First-principles data

Formula	System	Functional	Remark	log₁₀[k_∞(100 °C)/(cm³ molec⁻¹ s⁻¹)]	log₁₀[k_∞(200 °C)/(cm³ molec⁻¹ s⁻¹)]	log₁₀[k_∞(300 °C)/(cm³ molec⁻¹ s⁻¹)]	log₁₀[k_∞(400 °C)/(cm³ molec⁻¹ s⁻¹)]
gas-phase ligand exchange SiH2I2 + SiH2I2 → SiHI3 + SiH3I	-	transition-state theory with Eckart tunneling on PW6B95-D3(BJ)//ωB97X-D3(BJ)	not checked against measurements	-36.3	-31.8	-28.9	-26.8
gas-phase formation of TiBrCl3 and HCl from TiCl4 and HBr by protonolysis	-	transition-state theory with Eckart tunneling on r2SCAN-D4//ωB97X-D3(BJ)	the same calculation in ωB97M-V missed its lab check on rates	-18.4	-17.1	-16.2	-15.6
the gas-phase protolysis Ir(CH2CHCHCH2)Cp + HCl → Ir(CH2CHCHCH2)Cl + CpH	-	transition-state theory with Eckart tunneling on r2SCAN-D4//ωB97X-D3(BJ)	the same calculation in ωB97M-V missed its lab check on rates	-25.5	-22.8	-21.0	-19.7
gas-phase abstraction Cu(hfac)(vtms) + H → Cu(Si(CH2)(CH3)2(CHCH2))(hfac) + H2	hfac: hexafluoroacetylacetonate, vtms: vinyltrimethylsilane, SiC5H12	transition-state theory with Eckart tunneling on PBE0-D3(BJ)//ωB97X-D3(BJ)	not checked against measurements	-14.0	-13.3	-12.8	-12.5
gas-phase formation of BI2CH3 and CH4 from BI(CH3)2 and HI by protonolysis	-	transition-state theory with Eckart tunneling on CCSD(T)//ωB97X-D3(BJ)	the same calculation in ωB97M-V missed its lab check on rates; its basis overbinds saddles with such heavy atoms, so the barrier is probably too low	-27.0	-24.2	-22.3	-21.0
gas-phase ligand exchange Ti(N(CH3)2)2Cl2 + Al(CH3)3 → Ti(N(CH3)2)(CH3)Cl2 + Al(N(CH3)2)(CH3)2	-	transition-state theory with Eckart tunneling on ωB97M-V//ωB97X-D3(BJ)	not checked against measurements; overstated, as the saddle lies below the reactants	-16.6	-16.4	-16.2	-16.1
the gas-phase protolysis VOCl3 + HN(CH3)2 → VO(N(CH3)2)Cl2 + HCl	-	transition-state theory with Eckart tunneling on CCSD(T)//ωB97X-D3(BJ)	the same calculation in ωB97M-V missed its lab check on rates; its basis overbinds saddles with such heavy atoms, so the barrier is probably too low	-19.1	-18.1	-17.4	-16.9
gas-phase formation of BI3 and HBr from BBrI2 and HI by protonolysis	-	transition-state theory with Eckart tunneling on PW6B95-D3(BJ)//ωB97X-D3(BJ)	the same calculation in ωB97M-V missed its lab check on rates	-25.4	-23.0	-21.3	-20.1
vapor-phase ligand metathesis of Sn(CH3)4 with SiCl(CH3)3 giving Sn(CH3)3Cl and Si(CH3)4	-	transition-state theory with Eckart tunneling on ωB97M-V//ωB97X-D3(BJ)	not checked against measurements	-42.8	-36.9	-33.0	-30.3
gas-phase formation of AlH3 and CH4 from AlH2(CH3) and H2 by protonolysis	-	transition-state theory with Eckart tunneling on CCSD(T)//ωB97X-D3(BJ)	the same calculation in ωB97M-V missed its lab check on rates	-28.2	-25.0	-22.8	-21.2
gas-phase ligand exchange TiH(CH3)Cp2 + SiH4 → TiH2Cp2 + SiH3CH3	-	transition-state theory with Eckart tunneling on PBE0-D3(BJ)//ωB97X-D3(BJ)	not checked against measurements	-21.5	-20.2	-19.3	-18.6
abstraction reaction Al(C2H5)3 + H → Al(CH3CH)(C2H5)2 + H2 in the gas phase	-	transition-state theory with Eckart tunneling on ωB97M-V//ωB97X-D3(BJ)	-	-12.7	-12.2	-11.8	-11.5
the gas-phase abstraction AlH(CH3)2 + F → AlH(CH2)(CH3) + HF	-	transition-state theory with Eckart tunneling on PW6B95-D3(BJ)//ωB97X-D3(BJ)	in ωB97M-V at 300 °C it's limited by collisions, so only an upper bound; overstated, as the saddle lies below the reactants; the pair may be trapped as a complex	-9.2	-9.2	-9.1	-9.1
gas-phase abstraction Ta((CH3)3CN)(N(CH3)2)3 + OH → Ta(CH3C(CH2)(CH3)N)(N(CH3)2)3 + H2O	-	transition-state theory with Eckart tunneling on ωB97M-V//ωB97X-D3(BJ)	not checked against measurements; overstated, as the saddle lies below the reactants; the pair may be trapped as a complex	-12.4	-12.5	-12.6	-12.6
gas-phase formation of SiCl(CH3)2(SCH3) and CH4 from SiCl(CH3)3 and CH3SH by protonolysis	-	transition-state theory with Eckart tunneling on PW6B95-D3(BJ)//ωB97X-D3(BJ)	the same calculation in ωB97M-V missed its lab check on rates	-43.5	-37.4	-33.4	-30.6
gas-phase reaction of AlCl3 with CH3C(O)OH to form Al(CH3C(O)O)Cl2 by proton transfer and HCl elimination	-	transition-state theory with Eckart tunneling on PBE0-D3(BJ)//ωB97X-D3(BJ)	the same calculation in ωB97M-V missed its lab check on rates; overstated, as the saddle lies below the reactants	-10.1	-10.9	-11.4	-11.7
gas-phase formation of Sn(CH3)I3 and CH4 from Sn(CH3)2I2 and HI by protonolysis	-	transition-state theory with Eckart tunneling on CCSD(T)//ωB97X-D3(BJ)	the same calculation in ωB97M-V missed its lab check on rates; its basis overbinds saddles with such heavy atoms, so the barrier is probably too low	-30.0	-26.6	-24.4	-22.8
silyl-transfer reaction BBr3 + Si2Cl6 → BBr2SiCl3 + SiBrCl3 in the gas phase	-	transition-state theory with Eckart tunneling on PBE0-D3(BJ)//ωB97X-D3(BJ)	not checked against measurements	-47.2	-40.6	-36.2	-33.2
gas-phase reaction Hf(N(CH3)2)3Cp + HOSiH2OSiH2OH → Hf(OSiH2OSiH2OH)(N(CH3)2)2Cp + HN(CH3)2	path: direct proton transfer from the second OH; second reactant: a molecular model of a pair of neighbouring silanols; surface modeled: silica	transition-state theory with Eckart tunneling on PW6B95-D3(BJ)//ωB97X-D3(BJ)	not checked against measurements; overstated, as the saddle lies below the reactants	-12.1	-13.4	-14.3	-14.8
silyl-transfer reaction WO2Cl2 + Si2Cl6 → WO2(SiCl3)Cl + SiCl4 in the gas phase	-	transition-state theory with Eckart tunneling on PW6B95-D3(BJ)//ωB97X-D3(BJ)	not checked against measurements	-45.7	-39.4	-35.3	-32.3
abstraction reaction Al(C2H5)3 + NH2 → Al(C2H4)(C2H5)2 + NH3 in the gas phase	-	transition-state theory with Eckart tunneling on ωB97M-V//ωB97X-D3(BJ)	in ωB97M-V at 300 °C it's limited by collisions, so only an upper bound; overstated, as the saddle lies below the reactants	-9.2	-9.2	-9.1	-9.1
gas-phase reaction of RuCl4 with HN(CH3)2 to form Ru(N(CH3)2)Cl3 by proton transfer and HCl elimination	-	transition-state theory with Eckart tunneling on PBE0-D3(BJ)//ωB97X-D3(BJ)	the same calculation in ωB97M-V missed its lab check on rates; a ground state's spin is unsure	-16.0	-15.6	-15.3	-15.0
vapor-phase ligand metathesis of CoCl2 with SiH2I2 giving CoClI and SiH2ClI	-	transition-state theory with Eckart tunneling on PW6B95-D3(BJ)//ωB97X-D3(BJ)	not checked against measurements	-13.8	-13.8	-13.8	-13.8
the gas-phase protolysis Sc(MeCp)3 + N2H4 → Sc(NH2NH)(MeCp)2 + MeCpH	MeCpH: 1-methylcyclopentadiene	transition-state theory with Eckart tunneling on r2SCAN-D4//ωB97X-D3(BJ)	the same calculation in ωB97M-V missed its lab check on rates	-15.0	-15.0	-14.9	-14.8
gas-phase abstraction MoH2(EtCp)2 + OH → MoH2(cyclo[C(CH2CH2)CHCHCHCH])(EtCp) + H2O	-	transition-state theory with Eckart tunneling on PW6B95-D3(BJ)//ωB97X-D3(BJ)	not checked against measurements	-12.1	-12.2	-12.2	-12.2
the gas-phase protolysis Ti(NH2)2I2 + NH3 → Ti(NH2)3I + HI	-	transition-state theory with Eckart tunneling on PBE0-D3(BJ)//ωB97X-D3(BJ)	the same calculation in ωB97M-V missed its lab check on rates	-20.1	-18.5	-17.6	-16.9
the gas-phase silylation MoO2I2 + SiH2Cl2 → MoO2(SiHCl2)I + HI	-	transition-state theory with Eckart tunneling on r2SCAN-D4//ωB97X-D3(BJ)	not checked against measurements	-36.7	-32.1	-29.0	-26.9
silyl-transfer reaction MoBr4 + SiHCl3 → Mo(SiCl3)Br3 + HBr in the gas phase	-	transition-state theory with Eckart tunneling on PBE0-D3(BJ)//ωB97X-D3(BJ) (ωB97X-V for some structures)	not checked against measurements	-31.5	-27.9	-25.5	-23.8
the gas-phase abstraction ReF6 + CH3 → ReF5 + CH3F	-	transition-state theory with Eckart tunneling on PW6B95-D3(BJ)//ωB97X-D3(BJ)	not checked against measurements; strong spin-orbit coupling is left out	-10.3	-10.7	-10.8	-10.9
gas-phase silylation WH2Cp2 + SiHCl3 → WH(SiCl3)Cp2 + H2	-	transition-state theory with Eckart tunneling on r2SCAN-D4//ωB97X-D3(BJ)	not checked against measurements	-35.9	-31.3	-28.3	-26.1
gas-phase formation of Ti(CH3)(OOH)Cl2 and HCl from Ti(CH3)Cl3 and H2O2 by protonolysis	-	transition-state theory with Eckart tunneling on ωB97M-V//ωB97X-D3(BJ)	this method missed its lab check on rates	-18.2	-17.4	-16.9	-16.5
abstraction reaction Al(C2H5)3 + O → Al(C2H4)(C2H5)2 + OH in the gas phase	-	transition-state theory with Eckart tunneling on r2SCAN-D4//ωB97X-D3(BJ)	in ωB97M-V at 300 °C it's limited by collisions, so only an upper bound; overstated, as the saddle lies below the reactants; the pair may be trapped as a complex	-9.2	-9.2	-9.1	-9.1